Simulation summary

1. hydroxylated α-cristobalite SiO2(101) with 4.9 single silanols per nm², reaction O-H* + Co(MeCp)2 → O-Co(MeCp)* + MeCpH (first ligand exchange), 1.63 nm² cell: RPBE//r²SCAN+rVV10 (remark: not checked against measurements) adsorption energy before reaction (negative if bound) 0.22 eV, reaction energy (from the separated reactants to the adsorbed products, before desorption) 1.48 eV
2. clean Si(111)-2×2 with adatoms, reaction PH2C(CH3)3(g) → PH2* + C(CH3)3* (dissociative adsorption; PH2 goes to the Si rest atom and C(CH3)3 to the Si adatom) at an adatom and the nearest rest atom (bare Si and bare Si), 1.54 nm² cell: RPBE//r²SCAN+rVV10 (remark: not checked against measurements; the surface has already gained unpaired spins) adsorption energy before reaction (negative if bound) -0.15 eV
3. Ge(111) with every top Ge atom bearing a single H, etch step (*Ge)GeH2F + H(g) → *Ge• + GeH3F(g) (H• breaking the last Ge-Ge back bond), 1.25 nm² cell: r²SCAN+rVV10 (remark: not checked against measurements) adsorption energy before reaction (negative if bound) -0.04 eV, reaction energy (from the separated reactants to the separated products) -1.00 eV, reaction energy (from the separated reactants to the adsorbed products, before desorption) -1.25 eV, desorption energy of the gaseous product 0.24 eV